formula & system & functional & remark & result \\
\hline
Pca2_1 HfO2 (001) slab in vacuum (6 cation layers) & P_s along c, 1 × (F⁻ adsorbed on the + face, F replacing O on the − face) per cell of area 26 Å² & r2SCAN+rVV10 & not checked against measurements & mean bond distance from O to its 4 nearest-neighbor cations at the surface the polarization points toward 2.18 Å; mean Bader charge of 4-coordinate oxygen at the positively polarised face -1.34 e \\
Pca2_1 Hf0.5Zr0.5O2 (111) slab in vacuum (3 cation layers) & polar axis: c, ordering: alternate Hf/Zr planes, positive face: F⁻ added, negative face: O → F, count on each face: 1 per 45 Å² cell & r2SCAN+rVV10 & not checked against measurements & mean bond distance from O to its 4 nearest-neighbor cations at the surface the polarization points toward 2.19 Å; mean Bader charge of 4-coordinate oxygen at the positively polarised face -1.35 e \\
freestanding (101)-oriented tetragonal ZrO2 (P42/nmc) thin film with a thickness of 5 cation layers & 1 O removed from each face of the 45 Å² slab cell with 2 Cl added for each one, indexed using cell edges of 3.6, 3.6 and 5.2 Å & r2SCAN+rVV10 & not checked against measurements & mean cation–O bond length for 4-coordinate O at the surface 2.18 Å; mean net Bader charge of surface O coordinated to 4 metal atoms -1.32 e \\